Computed values

crystal, case, method, remark, "energy cost of removal at the easiest site found, with any ligands abstracted from the surface [eV]"
"(2×1) Ge(100) with H on every dimer atom, one each, after 3.1 nm⁻² of the H is displaced by Br", "removal of one surface atom as GeBr(g), surface unit cell of 1.28 nm²", RPBE//r2SCAN+rVV10, not checked against measurements; an upper bound, 3.68
"Si(100)-(2×1), with one H on each dimer atom, after adsorbing 5.1 HF per nm²", "removal of one surface atom as SiF3(g), 1.18 nm² cell", RPBE//r2SCAN+rVV10, "not checked against measurements; a rebuilt layer, which a real surface needn't reach; an upper bound", 2.63
"initially bare Rh(100), after adsorbing 20.9 Cl per nm²", "removal of one surface atom as RhCl3(g), 1.15 nm² cell", rev-vdW-DF2//r2SCAN+rVV10, "not checked against measurements; a rebuilt layer, which a real surface needn't reach; an upper bound; r2SCAN+rVV10's magnetism here may be an artefact", 4.05
initially bare 4H-SiC(112̄0) after adsorption of 7.5 H per nm², "removal of one surface atom as CH4(g), surface unit cell of 1.07 nm²", r2SCAN+rVV10, not checked against measurements; an upper bound, 4.88